Compound; Space group; Functional; Remark; Mixing enthalpy with respect to P-62m Zr2Ge and P-62m Ti2Ge [meV atom⁻¹]
ZrTiGe; P-62m; AM05; doubtful: it includes the strain energy of another functional's geometry; 154.7
Ti5ZrGe3; Amm2; OFR2; doubtful: it includes the strain energy of another functional's geometry; 64.94